Calculated properties

According to PBEsol on HSE06 geometries, a defect pair of Al-site Si and a vacant Al site in wurtzite AlN (No. 186) (charge 0, spin 1, about C1 symmetry, nucleus: Al with 4 N at 1.86 to 1.92 Å, 5.03 Å from the atom with the most spin) has a ²⁷Al quadrupolar coupling constant of -4.11 MHz and a site spin magnetisation (Voronoi-cell integration) of 0.002 electrons.
According to r2SCAN on HSE06 geometries, a defect pair of Si-site Al and O-site F in sinoite (Si2N2O) (charge -1, spin 1/2, about C1 symmetry, nucleus: Al with 3 N at 1.83 to 1.87 Å and 1 F at 1.84 Å, part of the defect, 2.86 Å from the atom with the most spin) (remark: this charge is never the stable one) has a ²⁷Al quadrupolar coupling constant of 9.20 MHz and a site spin magnetisation (Voronoi-cell integration) of 0.119 electrons.
According to PBEsol on HSE06 geometries, Cl on O's site next to Y on Al's site in alpha-Al2O3 (R-3c) (charge +2, spin 1/2, about C1 symmetry, nucleus: Al with 6 O at 1.84 to 1.96 Å, 1.93 Å from the atom with the most spin) has a ²⁷Al quadrupolar coupling constant of 2.54 MHz and a site spin magnetisation (Voronoi-cell integration) of -0.001 electrons.